Simulation summary

We ran HSE06 on the F_O-Hᵢ associate in β-Ga₂O₃ (space group C2/m) (minimum-energy configuration at every charge state) (remark: not checked against measurements) and found that its change in defect formation energy at -1.5% volumetric strain under hydrostatic deformation, charge state 0 is 121 meV, its change in defect formation energy at +1.5% volumetric strain under hydrostatic deformation, charge state 0 is -118 meV, its strain-induced shift in formation energy under -2% in-plane biaxial strain on (001), charge state q = 0 is 86 meV, its strain-induced shift in formation energy under +2% in-plane biaxial strain on (001), charge state q = 0 is -76 meV, its ΔEf (q = 0) at -1% strain under uniaxial stress along [100] is 30 meV and its ΔEf (q = 0) at +1% strain under uniaxial stress along [100] is -26 meV. When the Moᵢ defect in wurtzite GaN (minimum-energy configuration at every charge state) is calculated with HSE06 (remark: not checked against measurements), the variation in defect formation energy with Fermi level at the top of the valence band, charge state +2, isotropic volume change of -1.5% is 331 meV, the variation in defect formation energy with Fermi level at the top of the valence band, charge state +2, isotropic volume change of +1.5% is -318 meV, the E_form(ε_biax = -2%) − E_form(ε_biax = 0), (001) plane, q = +2, EF = EV is 874 meV, the E_form(ε_biax = +2%) − E_form(ε_biax = 0), (001) plane, q = +2, EF = EV is -595 meV, the formation energy at -1% strain under [100] uniaxial stress relative to the unstrained crystal, charge state +2, energetically most favourable orientation, Fermi level at the valence band maximum is 201 meV and the formation energy at +1% strain under [100] uniaxial stress relative to the unstrained crystal, charge state +2, energetically most favourable orientation, Fermi level at the valence band maximum is -119 meV. We ran HSE06 on B on C's site next to interstitial F in 4H-SiC (space group P63mc) (in its lowest form at each charge) (remark: not checked against measurements) and found that its variation in defect formation energy with Fermi level at the top of the valence band, charge state +1, isotropic volume change of -1.5% is 297 meV, its variation in defect formation energy with Fermi level at the top of the valence band, charge state +1, isotropic volume change of +1.5% is -290 meV, its E_form(ε_biax = -2%) − E_form(ε_biax = 0), (001) plane, q = +1, EF = EV is 463 meV, its formation energy at -1% strain under [100] uniaxial stress relative to the unstrained crystal, charge state +1, energetically most favourable orientation, Fermi level at the valence band maximum is 118 meV and its formation energy at +1% strain under [100] uniaxial stress relative to the unstrained crystal, charge state +1, energetically most favourable orientation, Fermi level at the valence band maximum is -78 meV. We ran HSE06 on the Sn_Hf-Vac_O associate in monoclinic HfO₂ (space group P2₁/c) (minimum-energy configuration at every charge state) (remark: the supercell may bias an open shell's anisotropy; not checked against measurements) and found that its variation in defect formation energy with Fermi level at the top of the valence band, charge state -1, isotropic volume change of -1.5% is 107 meV, its variation in defect formation energy with Fermi level at the top of the valence band, charge state -1, isotropic volume change of +1.5% is -106 meV, its E_form(ε_biax = -2%) − E_form(ε_biax = 0), (001) plane, q = -1, EF = EV is 179 meV, its E_form(ε_biax = +2%) − E_form(ε_biax = 0), (001) plane, q = -1, EF = EV is -235 meV, its formation energy relative to the unstrained crystal at -1% strain under [100] uniaxial stress, charge -1, Fermi energy at the valence band edge is 55 meV and its formation energy relative to the unstrained crystal at +1% strain under [100] uniaxial stress, charge -1, Fermi energy at the valence band edge is -62 meV. We ran HSE06 on C on N's site next to Si on Al's site in wurtzite AlN (space group P63mc) (in its lowest form at each charge) (remark: not checked against measurements) and found that its change in defect formation energy at -1.5% volumetric strain under hydrostatic deformation, charge state 0 is 3 meV, its change in defect formation energy at +1.5% volumetric strain under hydrostatic deformation, charge state 0 is -3 meV, its strain-induced shift in formation energy under -2% in-plane biaxial strain on (001), charge state q = 0 is 2 meV, its strain-induced shift in formation energy under +2% in-plane biaxial strain on (001), charge state q = 0 is 1 meV, its change in defect formation energy at -1% strain under uniaxial stress along [100] for charge state 0, most favorable orientation is -6 meV and its change in defect formation energy at +1% strain under uniaxial stress along [100] for charge state 0, most favorable orientation is -3 meV. When the Ge_Si-Vac_Si associate in diamond cubic Si (space group Fd3̄m) (minimum-energy configuration at every charge state) is calculated with HSE06 (remark: the spin is unsure), the variation in defect formation energy with Fermi level at the top of the valence band, charge state -1, isotropic volume change of -1.5% is -186 meV, the variation in defect formation energy with Fermi level at the top of the valence band, charge state -1, isotropic volume change of +1.5% is 157 meV, the E_f(ε) − E_f(0) for charge state q = -1 with EF at the VBM, biaxial strain ε = +2% in the (001) plane, most favorable orientation is -116 meV, the formation energy at -1% strain under [110] uniaxial stress relative to the unstrained crystal, charge state -1, energetically most favourable orientation, Fermi level at the valence band maximum is -303 meV and the formation energy at +1% strain under [110] uniaxial stress relative to the unstrained crystal, charge state -1, energetically most favourable orientation, Fermi level at the valence band maximum is -25 meV. When Hf on Mg's site in MgO (space group Fm-3m) (in its lowest form at each charge) is calculated with HSE06 (remark: not checked against measurements), the variation in defect formation energy with Fermi level at the top of the valence band, charge state +2, isotropic volume change of -1.5% is 155 meV, the variation in defect formation energy with Fermi level at the top of the valence band, charge state +2, isotropic volume change of +1.5% is -148 meV, the E_f(ε) − E_f(0) for charge state q = +2 with EF at the VBM, biaxial strain ε = -2% in the (001) plane, most favorable orientation is 397 meV, the E_f(ε) − E_f(0) for charge state q = +2 with EF at the VBM, biaxial strain ε = +2% in the (001) plane, most favorable orientation is -204 meV, the formation energy at -1% strain under [110] uniaxial stress relative to the unstrained crystal, charge state +2, energetically most favourable orientation, Fermi level at the valence band maximum is 132 meV and the formation energy at +1% strain under [110] uniaxial stress relative to the unstrained crystal, charge state +2, energetically most favourable orientation, Fermi level at the valence band maximum is 26 meV. We ran HSE06 on the Pt_Ga defect in InGaZnO₄ (space group P2/m) (ordered cations, ground-state configuration in each charge state) (remark: the supercell may bias an open shell's anisotropy; not checked against measurements) and found that its change in defect formation energy at -1.5% volumetric strain under hydrostatic deformation, charge state 0 is 97 meV, its change in defect formation energy at +1.5% volumetric strain under hydrostatic deformation, charge state 0 is -97 meV, its strain-induced shift in formation energy under -2% in-plane biaxial strain on (001), charge state q = 0 is 221 meV, its strain-induced shift in formation energy under +2% in-plane biaxial strain on (001), charge state q = 0 is -181 meV, its ΔEf (q = 0) at -1% strain under uniaxial stress along [100] is -32 meV and its ΔEf (q = 0) at +1% strain under uniaxial stress along [100] is 32 meV. We ran HSE06 on the As_C defect in cubic diamond (C) (minimum-energy configuration at every charge state) and found that its change in defect formation energy at -1.5% volumetric strain under hydrostatic deformation, charge state 0 is 516 meV, its change in defect formation energy at +1.5% volumetric strain under hydrostatic deformation, charge state 0 is -504 meV, its change in defect formation energy at -2% biaxial strain in the (001) plane, most favorable orientation, charge state 0 is 1081 meV, its change in defect formation energy at +2% biaxial strain in the (001) plane, most favorable orientation, charge state 0 is -1466 meV, its change in defect formation energy at -1% strain under uniaxial stress along [110] for charge state 0, most favorable orientation is 248 meV and its change in defect formation energy at +1% strain under uniaxial stress along [110] for charge state 0, most favorable orientation is -433 meV. We ran HSE06 on the F_O-N_O associate in theta-Al₂O₃ (minimum-energy configuration at every charge state) (remark: not checked against measurements) and found that its variation in defect formation energy with Fermi level at the top of the valence band, charge state -2, isotropic volume change of -1.5% is 184 meV, its variation in defect formation energy with Fermi level at the top of the valence band, charge state -2, isotropic volume change of +1.5% is -182 meV, its E_form(ε_biax = -2%) − E_form(ε_biax = 0), (001) plane, q = -2, EF = EV is 437 meV, its formation energy relative to the unstrained crystal at -1% strain under [100] uniaxial stress, charge -2, Fermi energy at the valence band edge is 66 meV and its formation energy relative to the unstrained crystal at +1% strain under [100] uniaxial stress, charge -2, Fermi energy at the valence band edge is -58 meV. When the Ga_Si defect in alpha-quartz SiO₂ (space group P3₂21) (minimum-energy configuration at every charge state) is calculated with HSE06 (remark: the supercell may bias an open shell's anisotropy; not checked against measurements), the variation in defect formation energy with Fermi level at the top of the valence band, charge state +1, isotropic volume change of -1.5% is 24 meV, the variation in defect formation energy with Fermi level at the top of the valence band, charge state +1, isotropic volume change of +1.5% is -20 meV, the E_form(ε_biax = -2%) − E_form(ε_biax = 0), (001) plane, q = +1, EF = EV is 73 meV, the E_form(ε_biax = +2%) − E_form(ε_biax = 0), (001) plane, q = +1, EF = EV is -86 meV, the formation energy at -1% strain under [100] uniaxial stress relative to the unstrained crystal, charge state +1, energetically most favourable orientation, Fermi level at the valence band maximum is 6 meV and the formation energy at +1% strain under [100] uniaxial stress relative to the unstrained crystal, charge state +1, energetically most favourable orientation, Fermi level at the valence band maximum is -23 meV.